r2SCAN meta-GGA run on tetragonal Li2NaSb in I-4m2 (remark: without LO-TO splitting) finished: maximum zone-center phonon frequency (no LO-TO splitting) = 357 cm-1
r2SCAN meta-GGA run on hexagonal GaZnLi in P6_3/mmc finished: mean atomic volume = 15.5 Å³/atom
r2SCAN+rVV10 run on cubic ReTe2 in F-43m (remark: without LO-TO splitting) finished: maximum zone-center phonon frequency (no LO-TO splitting) = 262 cm-1
r2SCAN meta-GGA run on tetragonal InLi3 in P4/mmm finished: magnetic moment per atom = 0.05 μB per atom
HSE06 hybrid DFT run on sulvanite-type TaCu3S4 in P-43m finished: calculated min. direct gap = 3.43 eV
a calculation of effective masses (r2SCAN on HSE06's structure, without spin-orbit coupling) run on rhombohedral TaInPb2O6 in R3 finished: mh* along the lightest direction = 1.42 m_0, effective hole mass mh* along the direction of largest mass = 1.99 m_0, vertical energy spacing from the valence band edge to the next band below = 0.68 eV, minimum energy separation to the next conduction band for states near the CBM = 1.06 eV, minimum VB1–VB2 splitting over states near the VBM = 0.24 eV, magnitude of the exchange splitting of the conduction band edge = 0.00 eV
r2SCAN+rVV10 run on triclinic In2CuSe3Br in P1 finished: magnetic moment per atom = 0.00 μB per atom
HSE06 with spin-orbit coupling run on AgInTe in Pnma finished: offset of the lowest direct bandgap above the fundamental bandgap (HSE06 hybrid functional with spin–orbit interaction) = 0.62 eV, HSE06 band gap reduction due to spin-orbit coupling = 0.11 eV
r2SCAN meta-GGA run on KPH2 in Imm2 finished: static dielectric constant ε0 = 5.8
G0W0@r2SCAN run on monoclinic LiSH in Cc finished: calculated direct QP gap (G₀W₀+SOC) = 6.30 eV, calculated difference between the direct and fundamental band gaps (G0W0+SOC) = 0.00 eV
HSE06 hybrid DFT run on K6HfTi2O9 in Amm2 finished: calculated band gap with SOC = 5.31 eV
crystal optics for second-harmonic generation (r2SCAN+rVV10's bands, shifted to HSE06's gap) run on PbTe2F10 in P-4m2, wavelength: 1064 finished: spatial walk-off in the optimum phase-matching direction for SHG of 1064 nm light = 1.7 °, birefringence (λ = 1064 nm) = 0.047, shortest phase-matched second-harmonic wavelength = 314 nm
r2SCAN meta-GGA run on Heusler PbPd2Lu finished: magnetic moment per atom = 0.00 μB per atom
HSE06 hybrid DFT run on monoclinic Sn3O4 in C2/m finished: calculated min. direct gap = 2.54 eV
r2SCAN meta-GGA run on LiYZnAl in F-43m finished: theoretical density = 4.25 g/cm³, energy of cohesion = 2.91 eV/atom, electronic density of states at the Fermi level N(EF) = 0.367 per eV per atom
GGA-PBE run on rhombohedral Sn2SrAs2 in R-3m finished: magnetic moment per atom = 0.00 μB per atom
r2SCAN+rVV10 run on rhombohedral AlLuF6 in R-3 finished: formation energy = -4.13 eV/atom
optB86b-vdW run on monoclinic NH5Cl4 in Cm finished: mean atomic volume = 14.7 Å³/atom
GGA-PBEsol run on rhombohedral Ti5N4S in R-3m finished: mean atomic volume = 10.3 Å³/atom
r2SCAN meta-GGA run on hexagonal GaOs3U2 in P6_3/mmc finished: theoretical density = 17.74 g/cm³, decomposition energy ΔEd (compound minus competing phases) = 23 meV/atom, energy of cohesion = 6.60 eV/atom, electronic density of states at the Fermi level N(EF) = 1.12 per eV per atom
r2SCAN meta-GGA run on monoclinic V2LiNaO6 in C2/c finished: optical dielectric constant = 3.45, lowest optical phonon frequency = 76 cm-1, maximum zone-center phonon frequency with LO-TO splitting = 1022 cm-1, spectral width with ε′ < 0 between 770 and 1250 cm⁻¹ = 0 cm-1
r2SCAN+rVV10 run on monoclinic KSbS2 in C2/c finished: mean atomic volume = 28.6 Å³/atom
r2SCAN meta-GGA run on monoclinic K2NbO4H in Cc finished: piezoelectric d coefficient for hydrostatic loading = 31.0 pC/N, highest piezoelectric charge constant in shear = 68.6 pC/N, maximum thickness-shear electromechanical coupling coefficient k² = 22.7 %
r2SCAN+rVV10 run on KNaSb2S4 in P2/c finished: shear modulus G = 11.6 GPa, Young's modulus = 30.2 GPa